DFT results

crystal  case  theory  remark  O K-edge absorption onset at a cross section of 0.25 Mb [eV]  O K-edge absorption centroid position in the 528–548 eV window [eV]  position of the 1st of 2 absorption peaks at the O K edge [eV]  O K-edge absorption peak energy (2nd of 2 peaks) [eV]
low-density non-crystalline InGaZnO$_{4}$ (mass density 5.53 g/cm³)  O atom (neighbours Ga at 1.83 Å (which has 4 O), In at 2.19 Å (6 O), In at 2.21 Å (6 O)), 1 eV broadening applied, energies calibrated with the experimental ZnO peak, for defect-free quenched realization 3 after reorganising to a lower-energy structure  r2SCAN with half a core hole  such values missed their lab check; a learned potential made the glass  531.34  538.44  533.9  539.0